Calculated properties

the reactant complex of the gas-phase protolysis MoO2I2 + (CH3)3CNH2 → MoO2((CH3)3CNH)I + HI (singlet) was studied in ωB97X-D3(BJ), where its entropy relative to the separated reactants at 298 K and 1 bar equals -181.5 J/(mol K) and its q_Hirshfeld (first reactant fragment) equals -0.27 e. Within DD-PBE0 on HSE06 geometries, Cd substituting for Si (CdSi) in 4H-SiC (4H polytype, charge +1, spin 3/2, on the hexagonal site of Si, about C3v symmetry, nucleus: Cd with 4 C at 2.17 to 2.18 Å, part of the defect, 2.17 Å from the atom with the most spin) (remark: the isotropic part lacks core polarization) is found to have an isotropic hyperfine parameter a(¹¹¹Cd) of 294 MHz and an axial hyperfine parameter b of ¹¹¹Cd (defined by A∥ = a + 2b) of -0.35 MHz.